Calculated properties

| compound | space group | theory | bulk modulus B0 [GPa] |
|---|---|---|---|
| A15 Nb₃Bi | - | r2SCAN | 168 |
| Ba1 Bi2 Cd1 | I4/mmm, no. 139 | r²SCAN+rVV10 | 37 |
| Ca1 Cd2 S1 Se2 | Cmc2₁, no. 36 | r²SCAN+rVV10 | 49 |
| Au7 Ga4 Y3 | C2/m, no. 12 | r2SCAN | 113 |
| NbTe4Br | C2/c | r²SCAN+rVV10 | 24 |
| Ag1 Ba2 O6 Te1 | I4/m, no. 87 | r2SCAN | 108 |
| Al18 Co5 Ni3 | Cm, no. 8 | r2SCAN | 140 |
| Ni6 Ti7 | R3̄m, no. 166 | r2SCAN | 164 |